According to hybrid DFT (HSE06), Ca4N2ClI [R-3m] ((11-20) in-plane biaxial strain of -2.4%) has a calculated direct band gap of 3.446 eV, an E_strain of 9.865 meV per atom and a direction-averaged in-plane stress σ_ip (positive for tension) of -3.275 GPa.